Simulation summary

We ran r²SCAN+rVV10 on the etch step (*O)3SiH + HCl(g) → (*O)3SiCl + H2(g) (HCl replacing H) on α-cristobalite SiO2(101) with 4.9 single silanols per nm² (1.63 nm² cell) and found that its position of the slab's highest filled level prior to reaction, with the vacuum level set to zero is -8.08 eV, its energy of the lowest unoccupied state of the initial slab, referenced to vacuum is -1.38 eV and its dipole change Δμ per cell along the outward surface normal (TS minus starting surface) is -0.38 e Å.